Relaxed structures from a DFT study of these cases:
- a Ga dangling bond (backed by three N) with added S near the interface of Si3N4 on the polar faces of GaN
- a Ga dangling bond (backed by three N) near the interface of Si3N4 on the polar faces of GaN

They can include metastable forms and reference structures, such as a clean host or a free molecule. Learned potentials proposed many of the starting structures, and made any amorphous part.

A periodic cell (Ga75H20N146SSi50, charge +1), relaxed in r2SCAN:
292
Lattice="11.4786 0 0 -0.4415 11.4701 0 -0.2932 -0.2245 23.9293" pbc="T T T"
H 7.23 10.299 0.021
N 10.16 1.233 0.445
N 0.031 6.631 0.547
N 9.183 4.404 0.688
N 1.686 0.436 0.843
N 6.994 1.966 0.789
N 3.841 2.716 0.844
N 0.761 3.569 0.843
N 6.135 4.982 0.768
N 2.169 8.857 0.82
N 10.538 9.635 0.772
N 4.302 11.094 0.787
N 3.058 5.776 0.866
N 8.304 7.355 0.923
N 5.265 8.078 0.884
N 7.416 10.404 1.007
Ga 8.737 2.501 1.251
Ga 10.132 7.842 1.344
Ga 9.231 10.97 1.307
Ga 6.532 0.275 1.446
Ga 0.4 1.682 1.358
Ga 5.695 3.172 1.407
Ga 10.948 4.878 1.422
Ga 4.757 6.264 1.408
Ga 1.781 7.033 1.359
Ga 0.84 10.179 1.373
Ga 3.376 0.903 1.455
Ga 2.582 4.083 1.465
Ga 7.849 5.562 1.461
Ga 3.918 9.336 1.484
Ga 6.999 8.613 1.552
N 0.356 1.74 3.331
N 8.798 2.506 3.262
N 10.967 4.833 3.338
N 1.693 7.085 3.34
N 10.107 7.845 3.303
N 0.815 10.121 3.346
N 9.221 10.936 3.284
N 6.536 0.196 3.395
N 3.474 0.947 3.401
N 5.657 3.26 3.364
N 2.572 4.003 3.403
N 7.877 5.549 3.378
N 4.815 6.314 3.374
N 3.912 9.36 3.402
N 7.004 8.609 3.454
Ga 7.016 1.996 3.948
Ga 1.681 0.447 3.974
Ga 10.089 1.234 3.978
Ga 3.904 2.734 4.018
Ga 0.802 3.511 3.986
Ga 9.211 4.266 3.978
Ga 6.104 5.03 4.011
Ga 3.026 5.808 3.975
Ga -0.052 6.602 4.009
Ga 8.353 7.334 4.01
Ga 5.233 8.08 4.045
Ga 2.123 8.858 4.002
Ga 10.529 9.644 3.959
Ga 7.459 10.423 3.993
Ga 4.347 11.153 4.042
N 1.686 0.452 5.947
N 10.089 1.22 5.939
N 7.013 1.987 5.916
N 0.809 3.512 5.939
N 9.217 4.273 5.929
N 3.024 5.804 5.939
N 2.131 8.865 5.948
N 10.525 9.641 5.917
N 7.46 10.408 5.944
N 3.905 2.742 5.969
N 6.118 5.033 5.952
N -0.064 6.58 5.956
N 8.345 7.341 5.951
N 5.232 8.087 5.978
N 4.348 11.152 5.987
Ga 6.572 0.207 6.571
Ga 3.449 0.96 6.591
Ga 0.373 1.733 6.592
Ga 8.766 2.491 6.576
Ga 5.684 3.243 6.569
Ga 2.575 4.024 6.578
Ga 10.981 4.787 6.582
Ga 7.887 5.551 6.556
Ga 4.786 6.295 6.59
Ga 1.714 7.08 6.584
Ga 10.104 7.874 6.59
Ga 7.007 8.621 6.565
Ga 3.895 9.357 6.582
Ga 0.806 10.136 6.585
Ga 9.219 10.907 6.594
N 6.569 0.195 8.53
N 8.763 2.496 8.531
N 5.685 3.239 8.521
N 2.575 4.02 8.541
N 10.996 4.787 8.538
N 7.884 5.563 8.495
N 4.789 6.28 8.541
N 1.721 7.08 8.531
N 10.109 7.897 8.542
N 6.998 8.624 8.511
N 3.892 9.334 8.52
N 0.81 10.121 8.549
N 3.452 0.957 8.555
N 0.378 1.734 8.561
N 9.221 10.906 8.558
Ga 3.914 2.761 9.145
Ga 9.209 4.298 9.12
Ga 6.135 5.018 9.147
Ga -0.053 6.597 9.13
Ga 8.336 7.351 9.112
Ga 5.239 8.073 9.126
Ga 4.35 11.114 9.094
Ga 1.675 0.424 9.185
Ga 10.085 1.225 9.183
Ga 7.001 1.976 9.175
Ga 0.834 3.508 9.223
Ga 3.016 5.795 9.192
Ga 2.135 8.854 9.199
Ga 7.452 10.393 9.174
Ga 10.544 9.671 9.266
N 9.205 4.34 11.047
N 8.347 7.377 11.03
N 4.328 11.05 11.027
N 1.674 0.392 11.141
N 10.069 1.242 11.128
N 7.001 1.96 11.149
N 3.923 2.771 11.109
N 6.147 4.993 11.103
N -0.055 6.632 11.054
N 5.25 8.038 11.068
N 7.436 10.393 11.145
N 0.84 3.516 11.237
N 3.009 5.791 11.155
N 2.147 8.83 11.167
N 10.55 9.735 11.306
Ga 3.48 0.893 11.534
Ga 10.968 4.863 11.645
Ga 6.488 0.153 11.706
Ga 8.784 2.563 11.694
Ga 7.88 5.625 11.706
Ga 4.805 6.251 11.703
Ga 10.091 7.893 11.726
Ga 7.002 8.588 11.694
Ga 3.935 9.27 11.724
Ga 0.367 1.689 11.826
Ga 5.693 3.229 11.772
Ga 1.675 7.051 11.808
Ga 2.62 4.028 11.889
Ga 9.128 11 11.861
Ga 0.915 10.101 11.976
H 0.274 1.458 13.37
N 6.098 -0.014 13.537
N 8.965 2.955 13.547
N 10.796 5.208 13.579
N 8.074 5.778 13.63
N 4.974 6.133 13.618
N 9.994 7.821 13.627
N 6.977 8.285 13.588
S 3.437 1.388 13.663
N 1.413 7.122 13.742
N 4.048 8.708 13.737
N 3.024 4.2 13.835
N 9.015 0 13.937
N 5.679 3.232 13.868
H -0.019 4.537 13.999
N 1.529 9.819 13.971
H 6.65 3.485 14.082
Si 9.155 4.58 14.074
Si 8.395 7.424 14.149
H 4.255 9.655 14.095
Si 5.484 7.645 14.197
Si -0.222 6.841 14.265
Si 4.648 4.66 14.393
Si 5.531 1.353 14.512
H 0.469 2.652 14.461
Si 2.381 8.352 14.485
H 9.308 10.968 14.485
Si 6.942 11.192 14.624
Si 8.821 1.72 14.707
N 0.551 3.411 15.144
N 7.229 1.387 15.255
Si 2.16 3.923 15.323
Si 0.857 10.595 15.278
N 1.476 0.799 15.61
N 9.206 4.342 15.743
N 10.636 10.636 15.712
N 10.077 1.845 15.924
N 5.69 7.662 15.907
N 8.465 7.864 15.858
N 6.581 10.185 15.937
N 4.676 0.508 15.987
N 3.304 2.789 15.984
N -0.387 6.797 16.018
N 4.736 4.832 16.127
Si 10.607 3.465 16.174
N 2.807 8.045 16.173
Si -0.158 0.791 16.334
Si 2.997 1.186 16.333
H 9.044 5.13 16.355
N 1.959 5.279 16.41
Si 7.038 8.597 16.448
Si 9.799 7.587 16.905
Si 4.376 7.938 16.908
N 1.269 10.006 16.909
Si 4.542 3.363 17.044
Si 5.287 10.871 16.956
H 6.412 2.052 17.076
Si 3.452 5.413 17.23
Si 0.49 5.764 17.166
Si -0.376 10.185 17.329
N 4.238 9.586 17.533
N 11.079 4.208 17.615
Si 2.501 9.165 17.621
N 5.669 2.315 17.736
H 6.813 6.043 17.837
N -0.16 0.302 18.043
N 2.575 1.358 17.978
N 10.288 8.906 17.964
N 9.399 6.429 18.091
N 4.068 6.716 18.115
N 6.872 0.117 18.201
N 7.08 8.765 18.162
N 3.5 4.034 18.252
H 1.966 0.648 18.361
N 0.605 6.75 18.6
H 8.746 2.132 18.669
Si 7.928 5.986 18.796
Si 7.38 10.348 18.905
Si 2.665 2.745 18.973
N 9.646 2.2 19.139
Si 10.064 3.88 19.061
Si 5.923 1.248 19.188
N 8.355 4.42 19.335
Si 10.564 6.51 19.382
N 2.107 8.849 19.351
Si 10.354 0.677 19.457
N 8.976 10.66 19.538
Si 6.501 8.117 19.732
Si 10.108 9.287 19.67
Si 4.276 6.277 19.844
N 4.977 -0.072 19.968
N 1.289 3.029 19.987
Si 1.603 7.269 19.961
N 3.813 2.301 20.141
N 10.928 4.975 20.081
N 5.433 4.901 20.174
N 2.566 5.863 20.287
N 7.499 6.852 20.251
N 9.898 7.76 20.333
N 4.894 7.919 20.29
N 6.637 9.744 20.333
N 6.403 2.477 20.366
Si 7.121 4.042 20.445
N 2.14 0.317 20.527
Si 1.119 4.655 20.63
N -0.028 9.882 20.618
Si 1.717 10.062 20.602
Si 3.773 0.738 20.81
Si 4.897 3.371 20.769
Si 4.78 9.725 20.825
Si 1.127 1.593 21.075
H -0.388 10.693 21.137
N 10.988 0.928 21.158
Si 8.691 7.362 21.483
H 0.164 8.232 21.537
N 0.704 7.367 21.575
N 3.138 9.874 21.69
Si 7.262 10.09 21.93
N 8.36 0.283 22.157
N 7.367 4.297 22.18
N 0.773 4.831 22.335
N 8.204 8.739 22.329
N 4.521 3.639 22.424
N 9.546 6.021 22.37
N 5.53 10.143 22.418
H 7.564 0.813 22.537
N 4.081 0.939 22.483
Si 9.8 1.257 22.516
N 10.123 3.032 22.525
N 1.677 2.3 22.552
H 5.504 6.121 22.567
Si -0.166 6.238 22.661
Si 8.972 4.392 22.845
Si 5.793 4.724 22.951
Si 4.052 10.828 22.971
Si 3.431 2.406 23.055
Si 0.379 3.352 23.053
H 1.936 8.627 23.727
H 10.17 9.391 23.68
H 7.955 7.282 23.842
H 5.011 7.909 23.794

A periodic cell (Ga75H20N146SSi50, charge +2, net moment 1 μB), relaxed in r2SCAN:
292
Lattice="11.4786 0 0 -0.4415 11.4701 0 -0.2932 -0.2245 23.9293" pbc="T T T"
H 7.209 10.313 0.037
N 10.156 1.227 0.455
N 0.028 6.628 0.538
N 9.173 4.394 0.676
N 6.13 4.971 0.741
N 1.685 0.436 0.828
N 6.991 1.959 0.78
N 3.845 2.718 0.833
N 0.761 3.563 0.84
N 3.055 5.776 0.84
N 2.165 8.859 0.826
N 10.537 9.637 0.779
N 4.297 11.095 0.799
N 8.301 7.354 0.924
N 5.262 8.078 0.888
N 7.411 10.405 1.02
Ga 8.729 2.498 1.263
Ga 10.13 7.843 1.346
Ga 9.229 10.966 1.323
Ga 0.404 1.677 1.368
Ga 5.697 3.168 1.41
Ga 10.943 4.873 1.415
Ga 7.842 5.561 1.45
Ga 4.748 6.261 1.401
Ga 1.785 7.03 1.358
Ga 0.84 10.187 1.382
Ga 6.527 0.278 1.466
Ga 3.364 0.907 1.464
Ga 2.585 4.092 1.462
Ga 3.913 9.333 1.497
Ga 6.994 8.611 1.561
N 0.352 1.748 3.336
N 8.79 2.512 3.267
N 10.962 4.839 3.33
N 1.69 7.095 3.339
N 10.103 7.854 3.303
N 9.215 10.944 3.294
N 6.529 0.207 3.409
N 3.469 0.958 3.406
N 5.653 3.267 3.363
N 2.569 4.011 3.4
N 7.87 5.555 3.368
N 4.811 6.322 3.37
N 3.907 9.371 3.411
N 0.812 10.132 3.354
N 6.998 8.619 3.461
Ga 1.677 0.457 3.985
Ga 10.086 1.244 3.984
Ga 7.009 2.006 3.962
Ga 3.898 2.745 4.023
Ga 0.8 3.52 3.986
Ga 9.206 4.277 3.974
Ga 6.098 5.04 4.01
Ga 3.022 5.816 3.974
Ga -0.055 6.61 4.004
Ga 8.349 7.342 4.006
Ga 5.226 8.088 4.05
Ga 2.117 8.867 4.009
Ga 10.527 9.653 3.965
Ga 7.453 10.433 4.002
Ga 4.338 11.164 4.053
N 10.086 1.238 5.946
N 7.003 2.004 5.929
N 0.805 3.528 5.942
N 9.211 4.291 5.925
N 3.018 5.82 5.939
N 8.339 7.358 5.947
N 10.522 9.66 5.924
N 1.683 0.471 5.957
N 3.898 2.758 5.975
N 6.11 5.048 5.953
N -0.07 6.598 5.952
N 5.223 8.109 5.984
N 2.126 8.887 5.957
N 7.45 10.428 5.953
N 4.338 11.173 5.998
Ga 7.88 5.57 6.549
Ga 6.559 0.224 6.581
Ga 3.442 0.98 6.606
Ga 0.371 1.751 6.599
Ga 8.76 2.51 6.572
Ga 5.671 3.262 6.578
Ga 2.571 4.041 6.582
Ga 10.975 4.806 6.576
Ga 4.779 6.315 6.586
Ga 1.707 7.1 6.578
Ga 10.097 7.891 6.584
Ga 7 8.638 6.561
Ga 3.888 9.381 6.594
Ga 0.802 10.159 6.595
Ga 9.213 10.926 6.593
N 6.551 0.218 8.549
N 8.756 2.522 8.529
N 5.666 3.263 8.538
N 2.572 4.043 8.548
N 10.989 4.815 8.533
N 7.875 5.591 8.489
N 4.782 6.313 8.538
N 1.712 7.11 8.525
N 10.101 7.922 8.537
N 6.992 8.649 8.51
N 3.885 9.373 8.541
N 3.442 0.986 8.577
N 0.378 1.756 8.574
N 0.807 10.158 8.567
N 9.212 10.932 8.558
Ga 9.201 4.328 9.107
Ga 6.126 5.05 9.133
Ga -0.059 6.626 9.121
Ga 8.33 7.377 9.105
Ga 5.233 8.105 9.122
Ga 4.329 11.153 9.131
Ga 1.676 0.456 9.219
Ga 10.081 1.252 9.171
Ga 6.995 2.003 9.165
Ga 3.895 2.783 9.177
Ga 0.826 3.539 9.218
Ga 3.008 5.827 9.179
Ga 2.125 8.879 9.201
Ga 7.444 10.416 9.162
Ga 10.537 9.694 9.254
N 9.192 4.377 11.035
N -0.062 6.67 11.046
N 8.338 7.41 11.028
N 10.061 1.273 11.12
N 6.996 1.992 11.149
N 6.135 5.029 11.091
N 3.003 5.833 11.132
N 5.245 8.085 11.069
N 7.431 10.423 11.143
N 4.301 11.111 11.09
N 1.677 0.437 11.206
N 3.898 2.784 11.165
N 0.825 3.557 11.228
N 2.135 8.864 11.173
N 10.542 9.763 11.298
Ga 3.452 0.971 11.641
Ga 10.954 4.903 11.626
Ga 6.495 0.184 11.681
Ga 8.783 2.602 11.671
Ga 5.682 3.267 11.724
Ga 7.869 5.659 11.696
Ga 4.793 6.295 11.681
Ga 10.084 7.922 11.72
Ga 7 8.62 11.693
Ga 3.919 9.302 11.723
Ga 0.343 1.743 11.826
Ga 1.669 7.077 11.803
Ga 9.132 11.026 11.827
Ga 2.595 4.089 11.893
Ga 0.896 10.121 11.977
H 0.243 1.533 13.367
N 8.986 2.997 13.525
N 6.195 0.084 13.558
N 10.781 5.255 13.56
N 8.063 5.815 13.623
N 5.001 6.179 13.589
N 9.991 7.863 13.628
N 6.984 8.346 13.599
N 1.404 7.141 13.739
N 4.033 8.739 13.744
N 5.669 3.273 13.847
N 2.968 4.319 13.78
N 9.047 0.04 13.946
S 3.684 0.858 13.96
H 6.62 3.619 14.032
H -0.039 4.577 13.972
N 1.469 9.816 13.984
Si 9.154 4.625 14.06
Si 8.396 7.457 14.143
H 4.22 9.679 14.12
Si 5.49 7.681 14.182
Si 4.568 4.722 14.314
Si -0.226 6.873 14.255
H 0.422 2.692 14.423
Si 5.718 1.505 14.483
Si 2.356 8.366 14.482
H 9.342 10.995 14.473
Si 8.881 1.768 14.678
Si 7.006 11.225 14.672
N 0.515 3.456 15.101
Si 2.115 3.996 15.209
N 7.308 1.456 15.282
Si 0.777 10.587 15.275
N 1.336 0.814 15.548
N 9.202 4.371 15.729
N 3.221 2.765 15.83
N 10.573 10.605 15.76
N 10.062 1.876 15.942
N 5.69 7.689 15.898
N 8.475 7.869 15.866
N -0.379 6.812 16.014
N 6.628 10.213 15.975
N 4.706 4.819 16.067
Si 10.604 3.497 16.159
N 2.793 8.072 16.179
Si 2.807 1.23 16.274
H 9.034 5.155 16.345
N 4.955 0.835 16.412
Si 11.239 0.774 16.361
N 1.957 5.278 16.407
Si 7.054 8.59 16.455
Si 4.423 3.336 16.872
Si 9.814 7.593 16.909
Si 4.369 7.946 16.892
N 1.269 10.058 16.912
H 6.408 2.055 17.044
Si 5.408 10.829 17.079
Si 3.453 5.411 17.21
Si 0.492 5.771 17.159
N 5.425 1.924 17.367
Si -0.379 10.184 17.365
N 4.249 9.612 17.5
N 11.08 4.21 17.608
Si 2.497 9.188 17.608
H 6.824 6.059 17.812
N 2.475 1.386 17.923
N 10.309 8.894 17.997
N -0.186 0.299 18.063
N 9.41 6.433 18.088
N 4.083 6.705 18.096
N 3.539 3.971 18.18
N 7.074 8.77 18.174
N 6.938 0.114 18.288
H 1.913 0.658 18.342
N 0.606 6.743 18.598
H 8.746 2.116 18.696
Si 7.937 5.988 18.773
Si 2.659 2.726 18.955
Si 10.066 3.871 19.048
Si 7.427 10.314 18.975
N 9.645 2.192 19.164
Si 5.907 1.122 19.274
N 8.352 4.41 19.287
N 2.117 8.847 19.34
Si 10.569 6.497 19.386
Si 10.353 0.671 19.495
N 9.002 10.637 19.59
Si 6.503 8.092 19.744
Si 10.128 9.263 19.705
Si 4.275 6.266 19.83
Si 1.608 7.254 19.947
N 4.96 -0.148 19.99
N 1.314 3.021 19.99
N 3.843 2.234 20.071
N 5.426 4.887 20.127
N 10.928 4.957 20.075
N 6.387 2.492 20.192
N 7.499 6.822 20.244
N 2.573 5.838 20.252
N 9.896 7.737 20.347
N 4.889 7.896 20.291
Si 7.121 4.05 20.403
N 6.644 9.705 20.367
N 2.134 0.295 20.508
Si 1.116 4.642 20.63
Si 1.72 10.038 20.612
Si 4.881 3.358 20.708
N -0.017 9.855 20.652
Si 3.757 0.7 20.818
Si 4.768 9.658 20.873
Si 1.131 1.577 21.081
N 10.996 0.909 21.173
H -0.375 10.672 21.167
Si 8.692 7.328 21.495
H 0.186 8.209 21.536
N 0.715 7.338 21.559
N 3.128 9.848 21.709
Si 7.263 10.053 21.966
N 7.365 4.244 22.137
N 8.357 0.256 22.178
N 0.775 4.813 22.328
N 8.198 8.696 22.345
N 4.529 3.602 22.368
N 9.544 5.987 22.361
N 5.52 10.108 22.439
N 4.087 0.921 22.473
Si 9.802 1.238 22.544
N 1.688 2.288 22.544
N 10.128 3.011 22.522
H 5.513 6.084 22.522
H 7.584 0.76 22.635
Si -0.164 6.219 22.663
Si 8.971 4.36 22.834
Si 5.793 4.692 22.928
Si 4.047 10.813 22.994
Si 3.434 2.392 23.051
Si 0.384 3.337 23.055
H 1.935 8.635 23.734
H 10.177 9.399 23.687
H 7.95 7.299 23.845
H 5.008 7.916 23.798

A periodic cell (Ga75H20N146SSi50, charge +2, net moment 1 μB), relaxed in r2SCAN:
292
Lattice="11.4786 0 0 -0.4415 11.4701 0 -0.2932 -0.2245 23.9293" pbc="T T T"
H 7.222 10.313 0.015
N 10.163 1.231 0.444
N 0.034 6.637 0.537
N 9.18 4.409 0.685
N 6.988 1.973 0.781
N 3.841 2.724 0.84
N 0.753 3.584 0.839
N 6.132 4.993 0.76
N 3.06 5.783 0.842
N 2.175 8.864 0.798
N 10.534 9.643 0.75
N 4.301 11.098 0.78
N 8.3 7.363 0.912
N 5.264 8.086 0.877
N 1.679 0.467 1.007
N 7.415 10.408 1.001
Ga 8.723 2.517 1.252
Ga 10.125 7.84 1.333
Ga 9.222 10.975 1.309
Ga 6.543 0.283 1.447
Ga 0.321 1.765 1.394
Ga 5.705 3.192 1.407
Ga 10.939 4.901 1.418
Ga 4.752 6.271 1.405
Ga 1.786 7.028 1.352
Ga 0.822 10.109 1.374
Ga 3.467 0.938 1.485
Ga 2.583 4.104 1.462
Ga 7.845 5.573 1.455
Ga 6.996 8.618 1.55
Ga 3.926 9.338 1.484
N 0.356 1.749 3.334
N 8.797 2.516 3.258
N 10.965 4.845 3.332
N 1.691 7.104 3.33
N 10.108 7.859 3.291
N 0.818 10.148 3.321
N 9.219 10.947 3.279
N 6.533 0.208 3.392
N 3.47 0.958 3.405
N 5.655 3.272 3.36
N 2.569 4.016 3.397
N 7.876 5.561 3.371
N 4.813 6.327 3.369
N 7.002 8.621 3.45
N 3.911 9.374 3.397
Ga 1.681 0.464 4.003
Ga 10.075 1.242 3.988
Ga 7.013 2.008 3.955
Ga 3.905 2.76 4.027
Ga 0.803 3.536 3.995
Ga 9.208 4.281 3.979
Ga 6.104 5.046 4.012
Ga 3.026 5.824 3.976
Ga -0.053 6.616 4.009
Ga 8.351 7.346 4.009
Ga 5.233 8.089 4.049
Ga 2.129 8.867 4.004
Ga 10.52 9.655 3.959
Ga 7.454 10.432 3.998
Ga 4.353 11.158 4.053
N 10.088 1.233 5.939
N 7.011 1.999 5.915
N 0.806 3.524 5.937
N 9.214 4.286 5.926
N 6.116 5.049 5.948
N 3.021 5.821 5.934
N 8.344 7.356 5.946
N 2.127 8.885 5.943
N 10.528 9.657 5.909
N 7.457 10.422 5.944
N 1.685 0.467 5.952
N 3.903 2.757 5.969
N -0.066 6.595 5.951
N 5.228 8.104 5.978
N 4.344 11.169 5.988
Ga 6.569 0.221 6.581
Ga 3.45 0.977 6.605
Ga 0.369 1.749 6.604
Ga 8.762 2.506 6.58
Ga 5.684 3.26 6.573
Ga 2.572 4.042 6.581
Ga 10.976 4.803 6.585
Ga 7.885 5.566 6.557
Ga 4.784 6.311 6.594
Ga 1.71 7.096 6.586
Ga 10.101 7.888 6.591
Ga 7.004 8.634 6.569
Ga 3.893 9.374 6.592
Ga 0.803 10.149 6.599
Ga 9.216 10.919 6.599
N 6.56 0.208 8.537
N 8.759 2.508 8.53
N 5.685 3.255 8.518
N 2.57 4.039 8.536
N 10.992 4.803 8.535
N 7.883 5.579 8.493
N 4.786 6.298 8.541
N 1.717 7.1 8.528
N 10.107 7.914 8.539
N 6.996 8.638 8.511
N 3.889 9.357 8.528
N 3.448 0.978 8.561
N 0.375 1.748 8.565
N 0.808 10.14 8.556
N 9.217 10.919 8.556
Ga 3.913 2.788 9.145
Ga 9.205 4.312 9.122
Ga 6.134 5.035 9.148
Ga -0.056 6.613 9.132
Ga 8.335 7.366 9.115
Ga 5.236 8.091 9.132
Ga 4.34 11.137 9.116
Ga 1.673 0.442 9.199
Ga 10.08 1.237 9.186
Ga 6.997 1.99 9.18
Ga 0.831 3.525 9.225
Ga 3.012 5.814 9.193
Ga 2.132 8.87 9.209
Ga 7.448 10.406 9.179
Ga 10.541 9.685 9.273
N 9.201 4.348 11.046
N 8.345 7.389 11.031
N 10.064 1.25 11.128
N 3.923 2.8 11.099
N 6.145 5.008 11.101
N -0.058 6.646 11.052
N 5.244 8.06 11.072
N 7.43 10.404 11.146
N 4.304 11.088 11.058
N 1.676 0.415 11.161
N 6.996 1.969 11.152
N 0.836 3.53 11.233
N 3.005 5.808 11.152
N 2.145 8.846 11.172
N 10.549 9.748 11.308
Ga 3.466 0.966 11.537
Ga 10.962 4.877 11.643
Ga 6.484 0.164 11.716
Ga 8.78 2.572 11.696
Ga 7.878 5.636 11.708
Ga 4.801 6.268 11.699
Ga 10.089 7.905 11.73
Ga 7 8.599 11.7
Ga 3.93 9.292 11.74
Ga 0.354 1.708 11.828
Ga 5.693 3.242 11.772
Ga 1.671 7.065 11.811
Ga 2.616 4.048 11.882
Ga 9.124 11.008 11.865
Ga 0.916 10.114 11.986
H 0.275 1.477 13.37
N 6.104 -0.036 13.547
N 8.965 2.95 13.551
N 10.792 5.209 13.576
N 8.073 5.776 13.63
N 4.97 6.136 13.61
N 9.995 7.823 13.63
N 6.98 8.288 13.593
S 3.469 1.324 13.75
N 1.412 7.12 13.744
N 4.048 8.71 13.743
N 3.024 4.181 13.828
N 9.022 -0.01 13.935
N 5.684 3.224 13.867
H -0.023 4.536 13.989
N 1.529 9.82 13.974
H 6.655 3.484 14.074
Si 9.152 4.577 14.075
Si 8.397 7.42 14.149
H 4.256 9.652 14.113
Si 5.485 7.642 14.197
Si -0.221 6.84 14.263
H 0.456 2.644 14.449
Si 4.653 4.657 14.366
Si 5.566 1.324 14.539
Si 2.381 8.348 14.487
H 9.316 10.957 14.48
Si 6.954 11.164 14.631
Si 8.825 1.709 14.707
N 0.542 3.402 15.132
N 7.242 1.367 15.265
Si 2.141 3.928 15.292
Si 0.848 10.586 15.28
N 1.462 0.788 15.625
N 9.206 4.334 15.744
N 10.629 10.618 15.72
N 10.077 1.832 15.928
N 5.693 7.644 15.908
N 8.468 7.846 15.861
N 4.693 0.471 16.018
N 3.29 2.757 15.993
N -0.385 6.783 16.017
N 6.594 10.167 15.951
N 4.74 4.805 16.103
Si 10.604 3.454 16.17
N 2.811 8.036 16.174
Si -0.164 0.774 16.341
Si 3.011 1.117 16.324
H 9.045 5.122 16.358
N 1.96 5.264 16.396
Si 7.042 8.577 16.451
Si 9.801 7.57 16.904
Si 4.38 7.922 16.909
N 1.275 9.995 16.91
Si 4.607 3.344 17.029
Si 5.294 10.846 16.972
H 6.452 2.035 17.075
Si 3.458 5.391 17.2
Si 0.491 5.749 17.158
Si -0.371 10.165 17.331
N 11.085 4.188 17.613
Si 2.512 9.153 17.614
N 4.253 9.557 17.558
N 5.739 2.344 17.747
H 6.812 6.025 17.842
N 2.579 1.32 17.973
N 10.296 8.886 17.968
N -0.153 0.282 18.052
N 9.401 6.41 18.091
N 4.073 6.679 18.105
N 6.888 0.1 18.21
N 3.493 3.973 18.189
N 7.089 8.742 18.167
H 1.885 0.655 18.294
H 8.762 2.11 18.637
N 0.607 6.729 18.595
Si 7.93 5.968 18.797
Si 7.387 10.326 18.907
Si 2.665 2.702 18.965
N 9.644 2.179 19.142
Si 10.065 3.861 19.056
Si 5.949 1.242 19.186
N 8.359 4.401 19.335
N 2.111 8.828 19.347
Si 10.567 6.488 19.378
Si 10.349 0.654 19.456
N 8.98 10.636 19.547
Si 6.503 8.095 19.73
Si 10.114 9.266 19.671
Si 4.279 6.261 19.835
Si 1.608 7.246 19.945
N 4.988 -0.08 19.969
N 1.3 3.002 19.996
N 3.814 2.291 20.139
N 10.933 4.952 20.079
N 5.423 4.875 20.154
N 2.567 5.829 20.265
N 7.502 6.832 20.256
N 9.906 7.739 20.335
N 4.894 7.898 20.287
N 6.638 9.722 20.335
N 6.407 2.454 20.393
Si 7.125 4.019 20.441
N 2.141 0.298 20.524
Si 1.124 4.637 20.619
N -0.021 9.86 20.624
Si 1.723 10.041 20.591
Si 3.776 0.723 20.799
Si 4.905 3.349 20.771
Si 4.788 9.711 20.816
Si 1.122 1.565 21.071
H -0.384 10.671 21.138
N 10.983 0.909 21.16
Si 8.697 7.346 21.48
H 0.179 8.209 21.527
N 0.719 7.343 21.567
N 3.143 9.863 21.688
Si 7.27 10.071 21.927
N 8.36 0.269 22.161
N 7.359 4.298 22.176
N 0.783 4.805 22.328
N 8.218 8.726 22.331
N 4.515 3.632 22.422
N 9.553 6.006 22.367
N 5.537 10.129 22.42
H 7.556 0.804 22.514
N 4.069 0.927 22.481
Si 9.792 1.251 22.501
N 10.111 3.022 22.523
H 5.485 6.118 22.548
N 1.65 2.238 22.585
Si -0.157 6.22 22.648
Si 8.964 4.389 22.839
Si 5.786 4.727 22.943
Si 3.437 2.401 23.05
Si 0.362 3.338 23.046
Si 4.063 10.819 22.958
H 1.948 8.619 23.706
H 10.144 9.385 23.659
H 7.949 7.3 23.831
H 5.011 7.917 23.786
